First-principles data

clean (100)-oriented TiN surface, reaction Hf(MeCp)2Me(OMe) → C14H19HfO* + H* (by C-H scission, with the H going to the surface's N; Hf(MeCp)2Me(OMe) = methoxo(methyl)bis(methylcyclopentadienyl)hafnium), 1.16 nm² cell by r2SCAN+rVV10 -> q$_{B}$(reacting Ti, TS) from Bader charge analysis 1.86 e, q$_{B}$(reacting N, TS) from Bader charge analysis -1.74 e, q$_{B}$(reacting C, TS) from Bader charge analysis -0.85 e, q$_{B}$(reacting H, TS) from Bader charge analysis 0.34 e